At the PET-OMAD-S (machine-learned potential) level, ordered In0.5Ga1.5O3 (space group R3, No. 146) (biaxial ε∥ = -0.8%, (0001) plane) shows an E_strain of 1.766 meV per atom and an average in-plane stress (tensile positive) of -3.401 GPa. According to DFT-r2SCAN, BaSrTiPbO6 (space group Pmm2, No. 25) (biaxial ε∥ = +1.6%, (001) plane) has an E_strain of 6.019 meV per atom and an average in-plane stress (tensile positive) of 4.207 GPa. At the GFN1-xTB (tight binding) level, hcp palladium (+2.25% [1-100]/[0001] shear strain) shows an E_strain of 0.510 meV per atom and a shear component of the stress tensor of 0.452 GPa. According to SevenNet-0 (machine-learned potential), a 2D form of SbNbC2 (-2.4% in-plane uniaxial strain perpendicular to the shortest lattice vector) has an E_strain of 3.033 meV per atom and a uniaxial membrane stress (negative in compression) of -1.527 N/m. At the CHGNet 0.3.0 (machine-learned potential) level, CdZn3S2Te2 (space group P-4m2) (-0.8% biaxial strain in the (001) plane) (remark: doubtful: it relaxed to a cell whose proportions differ from the given one's by over 8%) shows an E_strain of 0.383 meV per atom and an average in-plane stress (tensile positive) of -0.297 GPa. At the PET-MAD-S 1.6 (machine-learned potential) level, cubic barium calcium tungsten oxide (biaxial ε∥ = +1.6%, (001) plane) shows an E_strain of 6.027 meV per atom and an average in-plane stress (tensile positive) of 3.991 GPa. According to PET-MAD-S 1.6 (machine-learned potential), Ti4PdPt3Sn4 (space group P-43m, No. 215) (+2.25% [110]/[001] shear strain) has an E_strain of 1.954 meV per atom and a shear component of the stress tensor of 1.407 GPa. At the rigid-ion Morse (force field) level, magnesium monoxide (biaxial ε∥ = +1.2%, (111) plane) shows an E_strain of 2.859 meV per atom and an average in-plane stress (tensile positive) of 3.927 GPa.